First-principles data

r²SCAN gives β-SbO2 (C2/c) an elastic constant (C44) of 107 GPa, an elastic constant (C55) of 78.5 GPa, an elastic constant (C66) of 62.4 GPa, an elastic constant (C15) of -28.6 GPa, an elastic constant (C25) of -4.0 GPa and an elastic constant (C35) of -54.6 GPa.

r²SCAN+rVV10 gives monoclinic H9NO8P2 (#14) a formation energy of -1.44 eV per atom.

r²SCAN gives tetragonal W2FePt intermetallic (#139) a plasma frequency of 4.88 eV, a rms Fermi velocity of 5.64 ×10⁵ m/s, a resistivity times mean free path of 13.0 ×10⁻¹⁶ Ω m², a lowest plasma frequency of 3.21 eV, a highest plasma frequency of 5.53 eV and a resistivity times mean free path along best axis of 10.7 ×10⁻¹⁶ Ω m².

r²SCAN predicts that orthorhombic BaZnOS (barium zinc oxysulfide) (#63) has a field gradient Vzz (S) of 7.17 ×10²¹ V/m², a field gradient's asymmetry (S) of 0.98, a quadrupole coupling size (S) of 12.0 MHz and a highest NQR line (S) of 6.90 MHz.